| crystal | case | theory | remark | adsorption energy before reaction (negative if bound) [eV] | reaction energy (from the separated reactants to the separated products) [eV] | reaction energy (from the separated reactants to the adsorbed products, before desorption) [eV] | desorption energy of the gaseous product [eV] |
|---|---|---|---|---|---|---|---|
| Si(100)-(2×1), with one Cl on each dimer atom | etch step (*Si)2(*SiCl)Si• + HBr(g) → (*Si)2(*SiCl)SiBr + H(g) (the dangling bond taking Br from HBr), 1.18 nm² cell | HSE06-D3(BJ)//r²SCAN+rVV10 with a ωB97M-V cluster correction | not checked against measurements | -0.29 | 0.20 | 0.21 | -0.01 |
| α-cristobalite SiO₂(101) with a surface F concentration of 4.9 × 10¹⁴ atoms/cm² | etch step (*O)SiF3 + CF4(g) → *OCF3 + SiF4(g) (CF4 breaking the last Si-O back bond; once the site has reacted with 2 HF), simulation cell of 1.63 nm² | RPBE//r²SCAN+rVV10 | not checked against measurements | 0.32 | -0.12 | 0.11 | -0.23 |